Computed values

r²SCAN predicts that tetragonal GeS2 [I-42d] has a mass density of 3.12 g/cm³, a decomposition energy (negative if stable) of 7 meV/atom and an E_coh per atom of 3.64 eV/atom. Experimentally, GeS2 (orthorhombic, Fdd2) has a density of 3.01 g/cm³ (298 K). Experimentally, GeS2 (phase not stated) has a cohesive energy of 3.63 eV per atom (heats of formation).

r2SCAN+U gives monoclinic lithium lanthanum molybdenum oxide LiLa2MoO6 [P2_1/c] a theoretical bandgap energy of 1.30 eV.

r²SCAN predicts that zinc blende BSb has a net spin moment of 0.00 μ_B/atom.

r²SCAN gives rhombohedral Hf3Zn5 intermetallic [R-3m] a bulk elastic modulus of 120 GPa.

HSE predicts that MgCO3 [R32] has a theoretical bandgap energy of 7.07 eV.

r²SCAN gives monoclinic manganese titanium nitride MnTiN2 [P2/c] a largest site-resolved magnetic moment of 3.92 μ_B, a μ_0M_s of 0.00 T, an absolute DOS spin polarization at EF of 0.00 % and an energy advantage of parallel spin alignment over the best alternative arrangement of -71 meV per magnetic atom.

a learned potential, on slabs that it relaxed and DFT didn't gives cubic potassium vanadium oxide K3VO4 [P2_13] a Wulff-averaged surface energy from slabs optimized by a machine learning interatomic potential without DFT relaxation of 0.41 J/m2, an area fraction of the dominant facet family in the Wulff shape (MLIP-relaxed slabs, no DFT relaxation) of 81 %, an equilibrium crystal shape (ECS) flatness (slabs relaxed by ML potential, not DFT) of 1, a Wulff shape elongation (MLIP-relaxed slabs, no DFT relaxation) of 1 and an ECS sphericity from MLFF-relaxed slabs without DFT relaxation of 0.94.

HSE gives cubic bismuth oxide Bi13O20 [P23] a theoretical smallest direct gap of 1.68 eV.

r²SCAN gives the (100) surface of Ta4Co2C [Fd-3m] a specific surface energy of 3.37 J/m2.

r²SCAN predicts that hexagonal yttrium manganese oxide YMn3O5 [P6_3/mmc] has a formation energy from the elements of -2.51 eV/atom.

r²SCAN gives monoclinic LaMoSbO6 [P2_1/m] a mass density of 4.82 g/cm³ and an E_coh per atom of 5.68 eV/atom.

r²SCAN predicts that Sr3Zr2O6 [Cmc21] has a G-modulus of 55 GPa and an elastic modulus (E) of 139 GPa.

r²SCAN predicts that the (0 3 1) surface plane of orthorhombic Ho3Pt intermetallic [Pnma] has an E_vac − EF of 3.36 eV.

r²SCAN gives the (1 1 2) surface plane of tetragonal Pd4AgHg3 intermetallic [P4/mmm] an E_vac − EF of 4.64 eV.

r²SCAN gives monoclinic calcium lanthanum ruthenium oxide Ca2LaRuO6 [Pc] a net spin moment of 0.00 μ_B/atom.

r²SCAN predicts that monoclinic yttrium hafnium molybdenum oxide Y2Hf2Mo7O28 [C2/c] has a net spin moment of 0.00 μ_B/atom.

r2SCAN+rVV10 gives the (100) surface of NbO(PO4) [P212121] a valence band maximum below the vacuum level of 9.19 eV.

r²SCAN predicts that a neutral nitrogen vacancy (VN) in orthorhombic cerium magnesium zirconium nitride CeMgZr3N6 [Cmc2_1] (remark: unsure) has a change in net magnetic moment per vacancy of 0.00 μ_B.

r²SCAN gives tetragonal hafnium germanide Hf5Ge4 [P4_12_12] an average volume per atom of 18.6 Å^3/atom.

r²SCAN gives tetragonal cesium calcium fluoride Cs2CaF4 [I4/mmm] an average volume per atom of 21.4 Å^3/atom.

r²SCAN gives Sc6Zr2Ta2C9 [P-1] an average volume per atom of 13.0 Å^3/atom.

r²SCAN gives hexagonal Zr3Ru4Al12 intermetallic [P6_3/mmc] a G-modulus of 97 GPa and an elastic modulus (E) of 240 GPa.

HSE gives Ca2MgWO6 [P21/c] a formation energy from the elements of -2.80 eV/atom.

RPBE predicts that cubic zirconium tungsten nitride Zr15WN16(1 0 0) [Im-3m] (remark: on the Zr7WN8 side of (100), next to N and Zr) has a DFT-RPBE N2 dissociation barrier starting from the gas-phase molecule of 2.36 eV, a RPBE activation energy for N2* dissociation of 3.29 eV and a RPBE transition-state energy for N2 dissociation of 2.36 eV.

r²SCAN gives orthorhombic NbGa2 intermetallic [Cmmm] a G-modulus of 69 GPa and an elastic modulus (E) of 177 GPa.

r²SCAN gives orthorhombic potassium tin oxide K2Sn3O7 [Pnma] a G-modulus of 47 GPa and an elastic modulus (E) of 122 GPa.

GGA-PBEsol gives TiNbMo [P3m1] a mass density of 8.08 g/cm³, a decomposition energy (negative if stable) of 18 meV/atom and a N(EF) of 1.22 per eV per atom.

r²SCAN gives rhombohedral Ca4N2Cl [R-3m] a G-modulus of 17 GPa and an elastic modulus (E) of 46 GPa.

r²SCAN gives orthorhombic Ba6Al2Te3O18(1 1 0) [Immm] a valence band maximum below the vacuum level of 4.64 eV.

r²SCAN predicts that the (0001) surface plane of skippenite (Bi2TeSe2) has a valence band maximum below the vacuum level of 6.05 eV.

r²SCAN gives Mn4AlSi3N8 [P1] a formation energy from the elements of -1.00 eV/atom.

r²SCAN gives orthorhombic Ta4BC3 [Cmcm] a bulk elastic modulus of 324 GPa.